Simulation summary

Crystal; Case; Functional; Remark; Bader effective charge of ruthenium in the ground state [e]; Bader charge on Ru in the core-hole state, including the charge of the hole [e]
Ru(0001), with a quarter layer of O in hcp hollows (2×2); "surface Ru atom (bonded to 9 Ru, and to N of the adsorbate; 1.1 Å below the adsorbate-free surface's top heavy atom) beside intact adsorbed imidazole, coverage 0.99 per nm²"; r2SCAN on r2SCAN+rVV10 geometries; -; 0.16; -0.14
clean (110) surface of RuAl; "surface Ru atom (bonded to 6 Al and 4 Ru, and to Ti of the adsorbate; level with the adsorbate-free surface's top heavy atom) beside reacted TiBr4 (split into Br3Ti (on Al and Ru) and Br (on Ru)), coverage 1.00 per nm²"; r2SCAN on r2SCAN+rVV10 geometries; other products may be lower; -1.92; -1.83